Simulation summary

Formula & Space group & Method & Remark & Total-energy difference E − E(ordered P21/m) [meV/atom] \\
\hline
ordered PtS0.5Se1.5 & P-1 & PET-MAD-S 1.6 (machine-learned potential) & doubtful: it includes the strain energy of another functional's geometry & 2.255 \\